compound & method & reactant Ge-I distance to the leaving group [Å] & summed Wiberg-Mayer bond order to the departing ligand & relaxed bond force constant k$_{relaxed}$ for the bond that dissociates [N/m] & Σq_Bader over the atoms of the leaving ligand, reactant state [e] & unrelaxed electronic dissociation energy [kJ/mol] \\
\hline
gas-phase reaction GeI3 → GeI2 + I & PBE0-D3(BJ) & 2.536 & 1.02 & 142 & -0.28 & 147 \\
gas-phase reaction GeHI3 → GeHI2 + I & PBE0-D3(BJ) & 2.501 & 0.96 & 170 & -0.30 & 275 \\